DFT results

With r²SCAN, we obtain for Rb4LaNp3O12 (space group Im-3m) a volume per atom of 16.6 A^3/atom.